DFT results

Within HSE06+D3(BJ)//r2SCAN+rVV10, a cluster of 6 ruthenium atoms on the (101) face of α-cristobalite SiO<sub>2</sub> bearing 4.9 NH<sub>2</sub> groups per square nanometer (lowest-energy structure found, unreacted with the surface) (remark: the same calculation in r2SCAN+rVV10 missed its lab check; may include a change of the surface itself; an atom lies within the surface; includes the cost of raising sunken adatoms to the surface; the program warned about an electronic state; the surface is metastable, as it has a lower form) is found to have an island binding energy per atom with respect to well-separated adatoms (> 0 if bound) of 1.52 eV. the H-transfer step from adsorbed CHNH<sub>2</sub> to the Ru(0001) surface, CHNH<sub>2</sub>* → CHNH* + H* was studied in r2SCAN+rVV10//rev-vdW-DF2 (remark: not checked against measurements), where its reaction energy with each species adsorbed separately equals -0.54 eV. The reaction Al* + 3 F* + H(Me2amd)(g) → Al vacancy + AlF2(Me2amd)(g) + HF(g) (Me2amd = N,N'-dimethylacetamidinate) at a top Al atom (originally bonded to 2 O and 2 F) on amorphous-phase Al<sub>2</sub>O<sub>3</sub>, θ(F) = 7.2 nm⁻² (surface unit cell of 1.11 nm²) was studied in RPBE//r2SCAN+rVV10 (remark: r2SCAN+rVV10 missed its lab check on which materials etch; one patch of a glass that a learned potential made; the surface is metastable, as it has a lower form), where its energy change of the overall reaction per etched atom equals 1.50 eV. Chemical (antisite) disorder in TiAl (P4/mmm, #123) (LRO parameter 0.49, ordered = 1, random = 0) was studied in GGA-PBEsol, where its DOS at E<sub>F</sub> equals 0.91 states/(eV atom) and its E − E<sub>perfect</sub> per atom equals 0.114 eV per atom. A Ga atom (neighbours O at 1.84, 1.84, 1.86 and 1.89 Å; nearest metal Ga at 2.92 Å; 4.32 Å from the defect) at an O vacancy (charge +1; the missing O was bonded to 1 In and 2 Ga; nearest metals Ga at 1.8 Å, In at 2.0 Å, Ga at 2.5 Å, Ga at 3.4 Å and Ga at 3.5 Å) in amorphous In-Ga-O with In:Ga = 1:5 was studied in LAK on r2SCAN geometries (remark: a learned potential made the glass), where its N<sub>s</sub>↑ − N<sub>s</sub>↓ in the atom's PAW sphere equals 0.005 electrons, its p-orbital spin population in the atom's PAW sphere equals 0.005 electrons and its atomic d spin population ρ<sub>d</sub> within the PAW radius equals 0.001 electrons. Within transition-state theory on r2SCAN+rVV10, BCl3 adsorbed on OH-terminated amorphous HfO<sub>2</sub> (6.7 OH nm⁻²) (in-plane cell area 1.19 nm², pressure of the gas 10 Pa) (remark: not checked against measurements; includes a surface proton's move; one patch of a glass that a learned potential made) is found to have a log₁₀ of the equilibrium fractional surface coverage of the undissociated molecule at 250 °C, reactions excluded of 0.0. Within transition-state theory with Eckart tunneling on PBE0-D3(BJ)//ωB97X-D3(BJ), the ligand redistribution Ni(CH2CHCH2)2(g) + AlCl3(g) → Ni(CH2CHCH2)Cl(g) + Al(CH2CHCH2)Cl2(g) (remark: not checked against measurements; in ωB97M-V at 300 °C it's limited by the products' separation, so only an upper bound; a lower saddle may exist; overstated, as the saddle lies below the reactants) is found to have a log₁₀[k<sub>∞</sub>(100 °C)/(cm³ molec⁻¹ s⁻¹)] of -22.4, a log₁₀[k<sub>∞</sub>(200 °C)/(cm³ molec⁻¹ s⁻¹)] of -19.2, a log₁₀[k<sub>∞</sub>(300 °C)/(cm³ molec⁻¹ s⁻¹)] of -17.1 and a log₁₀[k<sub>∞</sub>(400 °C)/(cm³ molec⁻¹ s⁻¹)] of -15.6. a pair of neutral Mn and Zn atoms in vacuum (lowest state found, classical two-body scattering using the repulsive portion of V(R), COM collision energy) was studied in scalar-relativistic MP2 (remark: not checked against measurements; less sure, as one determinant describes the pair poorly), where its momentum-transport cross section for collisions at 100 eV equals 3.47 Å², its momentum-transport cross section for collisions at 300 eV equals 2.08 Å², its momentum-transport cross section for collisions at 1000 eV equals 1.08 Å² and its momentum-transport cross section for collisions at 3000 eV equals 0.569 Å². A substitutional rhodium impurity at the silicon site in beta-Si<sub>3</sub>N<sub>4</sub> (overall spin moment 0 μB when the defect charge is -3, 1 μB when it is -4) was studied in HISS + one-dimensional multiphonon theory with HSE06 coupling (remark: one charge is never the lowest (negative U); the spin is unsure; an unsure charge correction; the repulsion is overstated; such values missed their lab check badly, and real capture can be far faster), where its electron capture cross section by direct multiphonon emission at 300 K for the defect in charge state -3 equals 2.2e-23 cm². A Cl atom (in Cl2HOZr; bonded to Zr; accepting an H bond from O; one of 2 alike) of the adsorbed product of the step O-ZrCl3* + H2O → O-ZrCl2(OH)* + HCl (earlier: ZrCl4 binds at O-H and loses Cl as HCl) on amorphous InGaZnO<sub>4</sub> with a surface OH density of 6.9 nm⁻² (at a coverage of 0.86/nm²) was studied in HSE06 ΔSCF on r2SCAN+rVV10 geometries (remark: its lab check passed, but had no case like this; one small patch, and a learned potential made the glass; the surface is metastable, as it has a lower form; the product may have lower forms), where its chlorine 2p3/2 ionisation energy referred to the adsorbate-free surface's vacuum level after calibration against a single measured line equals 202.95 eV. gaseous Al(C11H22N3Si2)(Me)2 (C11H22N3Si2 has SMILES C[Si](C)(C)[N-]c1cccc(N[Si](C)(C)C)n1) (from the crystal with space group P21/c, 4 formula units per primitive cell) was studied in rev-vdW-DF2, where its permanent dipole moment equals 3.57 D, its mean Al-N bond length equals 1.957 Å and its mean Al-C bond length equals 1.971 Å. H<sub>2</sub> on Ir(111) with 15.5 preadsorbed Zn atoms per nm² (1.03 nm² surface supercell) was studied in r2SCAN+rVV10//rev-vdW-DF2 (remark: the same calculation in rev-vdW-DF2 missed its lab check on clean surfaces), where its E<sub>ads</sub> (negative if bound) equals -0.03 eV and its E<sub>ads</sub> − E<sub>ads</sub>(clean surface), positive if weaker equals 0.03 eV.